Computed values

## Cr1 Cu2 Se4 (P-42m, No. 111)
M06-SX results
calculated band gap: 1.03 eV

## Ga2 Pd3 Sn1 Sr3 (Cm, No. 8)
HSE06 results
remark: doubtful: it includes the strain energy of another functional's geometry
energy of formation: -0.73 eV per atom

## Mo5 Nb1 W4 (P4/mmm, No. 123)
r²SCAN results
calculated band gap: 0.00 eV

## Al4 Pd1 Pt2 (C2/m, No. 12)
SevenNet-0 (machine-learned potential) results
lowest optical phonon at the zone centre (negative if imaginary): 57.42 cm⁻¹

## Al1 Ga1 In3 N5 (Imm2, No. 44)
PBEsol results
volume: 13.5 Å³ per atom

## Co1 Cu3 Ir4 Sr8 (R3m, No. 160)
r²SCAN results
net moment: 0.19 μB per atom

## Sr2HgGe (Pm-3m)
r²SCAN results
remark: doubtful
reflectance at 589 nm: 48.64 %
refractive index at 589 nm: 1.808
extinction coefficient at 589 nm: 2.489
extinction coefficient at 193 nm: 1.437

## BaZn2O3 (Immm)
DD-RSH-CAM results
calculated band gap: 4.31 eV

## Cu4 Sc3 (I4/mmm, No. 139)
r²SCAN results
volume: 16.3 Å³ per atom

## RbSrSb (P63/mmc)
LDA results
remark: without LO-TO splitting
top optical phonon: 128 cm⁻¹

## 1T-VS2, at 1.5 GPa
r2SCAN+D3(BJ) results
lattice constant a: 3.161 Å
lattice constant c: 5.657 Å
density: 3.904 g/cm³
mean distance to the nearest neighbour: 2.328 Å
shortest distance from S to its first shell of neighbours: 2.328 Å
longest distance from S to its first shell of neighbours: 2.328 Å
measured: VS2 (octahedral coordination, P-3m1) at ambient pressure: a = 3.221, c = 5.755 Å

## Cs4 O4 Pt1 (C2/m, No. 12)
LDA results
density of states within about 0.2 eV of the Fermi level: 1.271 states/eV per atom